DFT results

AlIn₂ScN₄ in #160 / DFT-PBEsol / compression modulus: 204 GPa
Cd₂Pb₂S₃Te in #6, uniaxial strain ∥ [010]: +4.5%, transverse dimensions constant / DFT-PBEsol / minimum optical phonon frequency ω_min at the Γ point (imaginary modes negative): 24.94 1/cm / average ε∞: 9.004 / directionally averaged long-wavelength refractive index: 3.001
NaK₂RbBr₄ in #10 / DFT-PBEsol / transverse acoustic velocity vT in polycrystalline form: 1.635 km/s / Debye temperature ΘD from the average sound velocity: 167.0 K
K3Ag3AsP in R3m / r2SCAN+D4 / electron effective mass: 0.29 m_e